[r2SCAN+U] monoclinic KSr₂PuBr₈ in P2/m, No. 10: centroid of the occupied Br 4p PDOS (E_VBM = 0) = -1.73 eV
[r²SCAN] monoclinic Tl₃Cu₃V₂S₈ in C2, No. 5: centroid of the occupied V 3d PDOS (E_VBM = 0) = -2.89 eV, n(S 3p) per atom summed over filled states = 4.6, centroid of the occupied S 3p PDOS (E_VBM = 0) = -3.04 eV
[r2SCAN+rVV10] C15H18Cl2S2 in C2/c: centroid of the occupied Cl 3p PDOS (E_VBM = 0) = -2.98 eV
[r2SCAN+rVV10] Li3Sc3TiTe8 in R-3m: centroid of the occupied Te 5p PDOS (E_VBM = 0) = -2.63 eV
[r2SCAN+U+rVV10] monoclinic Cs₃InV₂Cl₉ in C2/m, No. 12: centroid of the occupied V 3d PDOS (E_VBM = 0) = -1.78 eV, n(Cl 3p) per atom summed over filled states = 5.6, centroid of the occupied Cl 3p PDOS (E_VBM = 0) = -3.22 eV
[r2SCAN+rVV10] hexagonal Na₃Sr₃GaAs₄ in P6₃mc, No. 186: centroid of the occupied As 4p PDOS (E_VBM = 0) = -1.50 eV
[r2SCAN+rVV10] monoclinic MnSb₂Se₄ in C2/m, No. 12: centroid of the occupied Se 4p PDOS (E_VBM = 0) = -3.03 eV
[r2SCAN+rVV10] orthorhombic PuBr₂Cl₂ in Cmmm, No. 65: centroid of the occupied Cl 3p PDOS (E_VBM = 0) = -1.78 eV
[r2SCAN+rVV10] tetragonal zinc indium selenide in I4̄, No. 82: centroid of the occupied Se 4p PDOS (E_VBM = 0) = -2.20 eV
[r2SCAN+rVV10] orthorhombic SrLaAuTeSe₂ in Cmcm, No. 63: centroid of the occupied Te 5s PDOS (E_VBM = 0) = -11.05 eV, n(Te 5p) per atom summed over filled states = 4.8, centroid of the occupied Te 5p PDOS (E_VBM = 0) = -2.45 eV, n(Se 4p) per atom summed over filled states = 4.8, centroid of the occupied Se 4p PDOS (E_VBM = 0) = -2.50 eV
[r2SCAN+rVV10] monoclinic RbMnPuSe₃ in P2₁/m, No. 11: centroid of the occupied Pu 5f PDOS (E_VBM = 0) = -0.79 eV, n(Se 4p) per atom summed over filled states = 4.8, centroid of the occupied Se 4p PDOS (E_VBM = 0) = -2.73 eV
[r2SCAN+rVV10] orthorhombic CsCoNpSe₃ in Cmcm, No. 63: centroid of the occupied Np 5f PDOS (E_VBM = 0) = -0.88 eV, n(Se 4p) per atom summed over filled states = 4.7, centroid of the occupied Se 4p PDOS (E_VBM = 0) = -2.78 eV
[r2SCAN+rVV10] Sn3Se2S2 in C2/m: centroid of the occupied S 3p PDOS (E_VBM = 0) = -3.27 eV
[r2SCAN+rVV10] Tl2BrCl in P4/mmm: centroid of the occupied Cl 3p PDOS (E_VBM = 0) = -2.30 eV
[r2SCAN+rVV10] orthorhombic RbKUS₄ in Cmcm, No. 63: centroid of the occupied U 5f PDOS (E_VBM = 0) = -1.48 eV, n(S 3p) per atom summed over filled states = 4.5, centroid of the occupied S 3p PDOS (E_VBM = 0) = -1.87 eV
[r²SCAN] La2CuInS5 in Pnma: centroid of the occupied In 5s PDOS (E_VBM = 0) = -6.42 eV, n(In 5p) per atom summed over filled states = 1.5, n(S 3p) per atom summed over filled states = 4.7, centroid of the occupied S 3p PDOS (E_VBM = 0) = -2.85 eV
[r2SCAN+rVV10] monoclinic GaHCl₂ in C2/c, No. 15: centroid of the occupied Cl 3p PDOS (E_VBM = 0) = -1.46 eV
[r2SCAN+rVV10] TlRaVS4 in P21/m: centroid of the occupied S 3p PDOS (E_VBM = 0) = -1.71 eV
[r2SCAN+rVV10] rhombohedral Na₂TlAgBr₆ in R3, No. 146: centroid of the occupied Br 4p PDOS (E_VBM = 0) = -1.89 eV
[r2SCAN+rVV10] tetragonal YAgTe₂ in P4̄2₁m, No. 113: centroid of the occupied Te 5p PDOS (E_VBM = 0) = -2.58 eV
[r2SCAN+rVV10] monoclinic TlCaCdBr₅ in C2/c, No. 15: centroid of the occupied Br 4p PDOS (E_VBM = 0) = -1.32 eV
[r2SCAN+rVV10] K3Tl3HgBr8 in R-3m: centroid of the occupied Hg 5d PDOS (E_VBM = 0) = -5.58 eV, n(Br 4p) per atom summed over filled states = 5.6, centroid of the occupied Br 4p PDOS (E_VBM = 0) = -1.46 eV
[r2SCAN+rVV10] orthorhombic In₄SeS₃ in Pmn2₁, No. 31: centroid of the occupied S 3p PDOS (E_VBM = 0) = -2.71 eV
[r²SCAN] trigonal Ac₂PH₂Br in P3̄m1, No. 164: centroid of the occupied H 1s PDOS (E_VBM = 0) = -2.22 eV, n(Br 4p) per atom summed over filled states = 5.3, centroid of the occupied Br 4p PDOS (E_VBM = 0) = -4.10 eV